{"formula": "Ti5Co8Be3", "sg": "Pm-3m", "xc": "r2SCAN", "volume [Å³ per atom]": 11.4}
{"formula": "Ba(OH)2·H2O", "sg": "Pm", "xc": "r²SCAN, on the structure from r²SCAN+rVV10", "electronic permittivity in r2SCAN": 2.77}
{"formula": "elpasolite-type Rb2NaAlF6", "xc": "TASK", "calculated band gap [eV]": 11.11}
{"formula": "GdInBi", "sg": "P4/nmm", "xc": "PBE", "magnetic moment [μB per atom]": 0.00}
{"formula": "NaLiBi2O6", "sg": "R3", "xc": "r2SCAN", "volume [Å³ per atom]": 12.5}
{"formula": "Si2H5O(OH)", "sg": "Cc", "xc": "r²SCAN+D4", "density [g/cm³]": 1.38}
{"formula": "SrAgSF", "sg": "P4/nmm", "xc": "r2SCAN", "density [g/cm³]": 5.43, "energy above competing phases [meV/atom]": -16, "cohesive energy [eV/atom]": 4.39}
{"formula": "Co(NH3)(NH2)Cl", "sg": "P1", "xc": "r²SCAN+rVV10", "magnetic moment [μB per atom]": 0.00}